We ran OFR2 on a free-standing 2D crystal of MgO4W (#15) (2 layers) and found that its electron affinity (EA) is 4.05 eV.